First-principles data

According to r²SCAN, GdIn<sub>2</sub>O<sub>4</sub> in P-3m1 has a formation enthalpy of -2.38 eV atom⁻¹.
At the HSE06 level, NiFe<sub>2</sub>O<sub>4</sub> (NFO) in Ima2 shows a computed minimum direct band gap of 2.82 eV and a mass per unit volume of 5.32 g/cm3. Experiment gives NiFe2O4 (spinel, Fd-3m) a density of 5.38 g/cm³ (X-ray density).
At the r²SCAN+rVV10 level, NdTiTe3 in Cmcm shows a mass per unit volume of 6.66 g/cm3 and a decomposition energy (negative if stable) of 37 meV per atom.
According to r²SCAN+rVV10, Zn<sub>2</sub>Sc<sub>2</sub>S<sub>5</sub> in P-3m1 has a formation enthalpy of -1.54 eV atom⁻¹.
According to r²SCAN+U, MgMnGe<sub>2</sub>O<sub>6</sub> in P-3m1 (remark: the magnetic order is undecided) has a site magnetic moment (max.) of 4.29 μ_B, a spontaneous magnetization of 0.00 T and an E(lowest non-FM order) − E(FM) of -1 meV per magnetic atom.
At the r²SCAN+rVV10 level, Sn<sub>2</sub>(PO<sub>4</sub>)Cl (stannous chlorophosphate) in Cmcm shows a decomposition energy per O<sub>2</sub> released of 6.58 eV per molecule and a first-stage gravimetric O<sub>2</sub> release capacity of 17.4 %.
At the PBEsol level, YNi<sub>2</sub>Pd<sub>4</sub> in Cmmm (remark: the magnetic order is undecided) shows a net spin moment of 0.23 μ_B/atom.
At the r²SCAN+rVV10 level, CrHfNSe<sub>2</sub> in P321 (remark: the magnetic order is undecided) shows a site magnetic moment (max.) of 3.04 μ_B, a spontaneous magnetization of 0.40 T, an unsigned degree of spin polarisation at E<sub>F</sub> of 87 % and an E(lowest non-FM order) − E(FM) of 0.0 meV per magnetic atom.
At the r²SCAN+rVV10 level, BiAuSc<sub>2</sub>O<sub>6</sub> in Cm shows a mass per unit volume of 7.84 g/cm3, a decomposition energy (negative if stable) of 16 meV per atom and an atomisation energy per atom of 5.53 eV atom⁻¹.
According to r²SCAN, Sc3In2N5 in P4/nmm has a net spin moment of 0.00 μ_B/atom.
According to r²SCAN, AlSeF<sub>7</sub> in P1 (no spin) has a formation enthalpy of -2.67 eV atom⁻¹.
According to r²SCAN+rVV10, Li<sub>2</sub>HfTeO<sub>6</sub> in R3 has a formation enthalpy of -2.38 eV atom⁻¹.